First-principles data

vdW-DF2 run on AlN in Fm-3m finished: shear modulus (Hill average) = 185.7 GPa, Young's modulus (Hill average) = 435.1 GPa, elastic constant C11 = 341.3 GPa, elastic constant C12 = 160.3 GPa, elastic constant C44 = 299.3 GPa [lab value: AlN (P63mc): shear modulus 137 GPa (ceramic, 298 K); AlN (phase not stated): Young's modulus 310 GPa (ceramic, liquid-phase sintered)]